First-principles data

Calculations on BiZn₄Mg in F-43m, No. 216 with DFT-r2SCAN yield a cell volume per atom of 18.3 Å³/atom.
Calculations on Bi₃Sc₁₀Te₃ in P-62m, No. 189 with DFT-r2SCAN yield an average Bader charge of Sc of 1.20 e, an average Bader charge of Bi of -2.08 e and an average Bader charge of Te of -1.90 e.